With BLYP, we obtain for cubic BAs in F-43m an E<sub>f</sub> of 0.0 eV per atom.